Simulation summary

RPBE gives hydrogen at the Σ11 [11̄0](113) symmetrical tilt grain boundary in body-centered cubic molybdenum (solute coverage 1.01 atoms/nm²) (remark: the same calculation in r2SCAN missed its lab check) a min. E_seg, E(most stable segregation site) − E(most stable site in bulk Mo) of -0.87 eV.